First-principles data

[HSE] tetragonal IrVO4 (space group I41md): volume per atom = 10.1 Å³/atom
[r²SCAN] Ba2Sr2NiCu4Ga (space group P21/m): formation enthalpy = -0.08 eV/atom
[HSE] tetragonal Re2GaAlSi2 (space group P4mm): theoretical smallest direct band-gap energy E_g,dir = 1.42 eV, theoretical band gap including spin-orbit coupling = 0.74 eV
[r2SCAN+rVV10] tetragonal Na2MgSiTe4 (space group I-4): ρ = 3.80 g/cm^3, E_compound − E_competing phases = 64 meV per atom, cohesive energy per atom = 3.07 eV/atom
[r2SCAN+rVV10] Na2YBiTe4 (space group P2/m), (101) surface: surface energy σ = 0.49 J m-2
[r2SCAN+rVV10] BeGa2Te4 (space group I-4), (110) surface (remark: may be polar): surface energy σ = 0.58 J m-2
[r2SCAN+rVV10] triclinic NaAlSiTeSe2S (space group P1): shear modulus = 10 GPa, modulus of elasticity in tension = 26 GPa
[r2SCAN+rVV10] tetragonal RhIr(CN)4 (space group I4/m), face: (0 0 1) (remark: with most of the surface rearranged): mean surface energy of the equilibrium morphology = 0.61 J m-2, proportion of the equilibrium particle surface occupied by the dominant facet type = 48 %, flatness of the Wulff polyhedron = 3.4, elongation of the equilibrium morphology = 1, ECS sphericity = 0.73, formation energy E_f of 5 nm NPs = 0.413 eV/atom
[r2SCAN+rVV10] tetragonal SrCa2SnTe4 (space group P4/mmm): magnetic moment = 0.00 Bohr magnetons per atom
[r2SCAN+rVV10] malayaite (CaSnSiO5): ρ = 4.57 g/cm^3, E_compound − E_competing phases = -7 meV per atom, cohesive energy per atom = 5.91 eV/atom; vs expt.: density = 4.3 g/cm³ (malayaite)
[DD-r2SCANH with spin-orbit coupling] monoclinic K3TlTiO2F4 (space group Cm): theoretical bandgap = 5.45 eV
[r²SCAN] orthorhombic VFePt2 (space group Pmmn): volume per atom = 14.1 Å³/atom
[r²SCAN] rhombohedral Na3PO3S (space group R3c): ρ = 2.51 g/cm^3, E_compound − E_competing phases = -19 meV per atom, cohesive energy per atom = 4.33 eV/atom
[PET-MAD, on structures that it relaxed and DFT didn't] tetragonal TiFeNi4Al2 (space group P4/mmm), (1 1 2) surface plane (remark: on (112), N next to Ti, H to Fe and Ni): MLIP activation barrier E_a for dissociation of adsorbed NH3 at MLIP-optimized geometries = 1.01 eV, energy of the NH3 dissociation transition state, optimised and evaluated with a machine-learned interatomic potential = -0.24 eV, dissociative adsorption energy of NH3 with fragments on neighboring sites, relaxed and evaluated with a machine-learned potential = -1.38 eV
[r²SCAN] monoclinic Y3W2SbO12 (space group Pc), (2 1 -1) surface plane: surface energy σ = 0.87 J m-2
[an optimally tuned hybrid with spin-orbit coupling] monoclinic Na2LiBiO4 (space group P2/c): theoretical bandgap = 3.52 eV
[r²SCAN] orthorhombic RaHfN2 (space group Pna21): ρ = 8.68 g/cm^3, E_compound − E_competing phases = 32 meV per atom, cohesive energy per atom = 5.78 eV/atom
[r2SCAN+rVV10] trigonal K2Sc6Te9 (space group P-3m1): shear modulus = 25 GPa, modulus of elasticity in tension = 62 GPa
[r2SCAN+rVV10] orthorhombic CsOsO4 (space group Pbcn), (0 0 1) surface plane (remark: perhaps lowered by a distortion): surface energy σ = 0.15 J m-2
[r2SCAN+rVV10] Cs2Sr3Ti4O11F2 (space group I4/mmm), (001) surface: surface energy σ = 0.18 J m-2
[r²SCAN] Zr6Au3C4 (space group P63/mmc): volume per atom = 16.0 Å³/atom
[r²SCAN] barite (barium sulfate): ρ = 4.45 g/cm^3, cohesive energy per atom = 5.15 eV/atom; vs expt.: density = 4.5 g/cm³ (rhombic), cohesive energy = 2929 kJ/mol (298.15 K, enthalpy of atomisation at 298 K)
[G0W0 from r2SCAN, before the exciton] zinc-blende aluminum phosphide (space group F-43m): theoretical G0W0 band gap without excitonic effects = 2.65 eV
[r2SCAN, without spin-orbit coupling, averaged at 300 K, over all directions] HP1-silicon disulfide (space group P21/c): average hole effective mass = 2.59 m_0
[r2SCAN+rVV10] tetragonal Rb3Ga10Sb7 (space group I41md): incompressibility = 45 GPa
[r²SCAN] tetragonal Re5Al8 (space group I4/m): theoretical bandgap = 0.00 eV
[r²SCAN] orthorhombic Sr3MgAu5 (space group Pmmn): incompressibility = 55 GPa
[r²SCAN] alpha-zinc diphosphide (space group P43212), (0 0 1) surface plane: ionization potential = 5.16 eV
[r²SCAN] trigonal Li15Mg3N7 (space group P3m1): ρ = 1.73 g/cm^3, E_compound − E_competing phases = 22 meV per atom, cohesive energy per atom = 3.03 eV/atom
[r²SCAN] trigonal NaTa3N4 (space group P-3m1), (01-13) surface plane: electron work function = 3.40 eV
[r²SCAN] NiIrP (space group P4/nmm): incompressibility = 237 GPa
[r²SCAN] triclinic Na2Ag2GaAl3O8 (space group P1), (1 0 -1) surface plane: surface energy σ = 1.29 J m-2